Calculated properties

When a surface Mo atom (bonded to H and 10 Mo; level with the adsorbate-free surface's top heavy atom) beside reacted SiH2 (split into SiH (on Mo) and H (on Mo)) on clean (110) surface of molybdenum (coverage 0.89 per nm²) is calculated with PBEsol ΔSCF on r2SCAN+rVV10 geometries (remark: its lab check passed, but had no case like this; other products may be lower), the molybdenum 3d5/2 electron binding energy below the Fermi level after calibration against a single experimental peak is 227.70 eV and the binding energy offset of the molybdenum 3d5/2 photoemission peak from the substrate's own peak is -0.20 eV.